Computed values

Calculations on KTlPb2S3 (Cc) with r2SCAN+rVV10 yield an enthalpy of formation of -0.73 eV per atom.
Calculations on Hf4Os7As6 (Im-3m) with GGA-PBE yield an enthalpy of formation of -0.33 eV per atom.
Calculations on Bi2Te2Se (P-3m1, no. 164) with r2SCAN+D4 yield an enthalpy of formation of -0.31 eV per atom. As measured, Bi2Te2Se (R-3m) has a formation enthalpy of -112 kJ/mol.
Calculations on Cs4Fe4O7F2 (P321, no. 150) with r²SCAN yield an enthalpy of formation of -1.99 eV per atom.
With r²SCAN, we obtain for Ta4VN5 (P-6m2, no. 187) an enthalpy of formation of -1.31 eV per atom.
With r²SCAN, we obtain for LiBr (lithium bromide) (F-43m, no. 216) an enthalpy of formation of -1.74 eV per atom. In experiments on LiBr (Fm-3m), the formation enthalpy is -350.52 kJ/mol (298 K).
With r²SCAN, we obtain for GdAgSn (P63mc) an enthalpy of formation of -0.64 eV per atom.
Calculations on Li2SiS3 (Cmc2_1, no. 36) with r²SCAN yield an enthalpy of formation of -1.21 eV per atom.
Calculations on α-TiNBr (Pmmn) with r²SCAN yield an enthalpy of formation of -1.62 eV per atom.
With GGA-PBE, we obtain for Pt2MnAl (I4/mmm) an enthalpy of formation of -0.69 eV per atom.
With GGA-PBE, we obtain for NaAu3Al2 (P6/mmm, no. 191) an enthalpy of formation of -0.37 eV per atom.
With HSEsol, we obtain for MgZnBe4N4 (R3m, no. 160) an enthalpy of formation of -0.98 eV per atom.
With GGA-PBE, we obtain for CaLaScO4 (C2/m, no. 12) an enthalpy of formation of -3.27 eV per atom.
Calculations on BaLu2O4 (Pnma) (no spin) with HSE yield an enthalpy of formation of -3.38 eV per atom.
With r²SCAN, we obtain for Mg3B2N4 (Ccce, no. 68) an enthalpy of formation of -1.08 eV per atom.
Calculations on Rb3TbS3 (C2/m, no. 12) with r²SCAN yield an enthalpy of formation of -1.69 eV per atom.